Computed values

compound & system & functional & remark & result \\
\hline
β-Si3N4(0001) with 6.0 NH2 and 6.0 NH per nm² & band of the symmetric N-H stretch of weakly hydrogen-bonded NH2 bonded to Si (one mode per cell) at the reacting site after the step N-H* + SiH3(NiPr2) → N-SiH3* + HNiPr2, 1.5 nm² cell & r2SCAN+rVV10 & not checked against measurements; the product may have lower forms & infrared intensity (per cell, field normal to the surface) 0.4 km/mol \\
surface decomposition of SiHI* to SiI* + H* on the Si termination of TaSi2(10-12) & - & r2SCAN+rVV10//rev-vdW-DF2 & the same calculation in rev-vdW-DF2 missed its lab check & activation barrier from the adsorbed reactant 0.02 eV \\